First-principles data

ZrCu5P in P4/mmm, #123 / hybrid DFT (HSE06) / C33 148.1 GPa / C44 11.92 GPa / Poisson's ratio from the Hill-averaged bulk and shear moduli 0.407 / longitudinal acoustic velocity (polycrystalline average) 4.486 km s⁻¹ / speed of sound (shear waves, polycrystal) 1.776 km s⁻¹ / Debye characteristic temperature from elastic data 244.8 K